| Formula | Method | Remark | Result |
|---|---|---|---|
| Zn diffusion along the (11-21)[1-100] symmetric tilt grain boundary in hcp Ru | DFT-r2SCAN | this method missed its lab check | activation enthalpy of diffusion in the [1-100] direction, including any defect formation enthalpy 3.19 eV; activation enthalpy of diffusion in the [11-2-6] direction, including any defect formation enthalpy 3.19 eV; change in diffusion activation energy from bulk to boundary (direction of lowest activation energy) -1.52 eV; activation energy in the easiest direction minus the bulk value, plus the segregation energy -2.12 eV |
| Ru diffusion in bulk Mo | DFT-PBEsol | the same calculation in r2SCAN missed its lab check | sum of migration energy and any defect formation energy 3.76 eV |
| GB diffusion of Hf in the Σ5 (310)[001] symmetric tilt GB of fcc Cu | DFT-PBEsol | the same calculation in r2SCAN missed its lab check; may depend on the cell's width | activation enthalpy of diffusion in the [001] direction, including any defect formation enthalpy 2.00 eV; activation enthalpy of diffusion in the [1-30] direction, including any defect formation enthalpy 2.24 eV; change in diffusion activation energy from bulk to boundary (direction of lowest activation energy) 0.25 eV; activation energy in the easiest direction minus the bulk value, plus the segregation energy -1.27 eV |
| Ti solute diffusion along the fcc-Rh Σ7 (321)/[-111] symmetric tilt GB | DFT-PBEsol | the same calculation in r2SCAN missed its lab check | activation enthalpy of diffusion in the [-111] direction, including any defect formation enthalpy 1.98 eV; activation enthalpy of diffusion in the [1-45] direction, including any defect formation enthalpy 2.10 eV; change in diffusion activation energy from bulk to boundary (direction of lowest activation energy) -2.09 eV; activation energy in the easiest direction minus the bulk value, plus the segregation energy -2.17 eV |
| GB diffusion of F in the Σ5 (310)[001] symmetric tilt GB of fcc Ir | RPBE | the same calculation in r2SCAN missed its lab check | activation enthalpy of diffusion in the [001] direction, including any defect formation enthalpy 2.29 eV; activation enthalpy of diffusion in the [1-30] direction, including any defect formation enthalpy 1.47 eV; change in diffusion activation energy from bulk to boundary (direction of lowest activation energy) -1.33 eV; activation energy in the easiest direction minus the bulk value, plus the segregation energy -2.99 eV |